First-principles data

r2SCAN+rVV10 gives Zr10Sn5Bi3 (P-62m) an average vacancy-set energy of 1.21 eV.

r²SCAN predicts that tetragonal ThMo2Ge2C (P4/mmm) has an average volume per atom of 16.6 Å3/atom.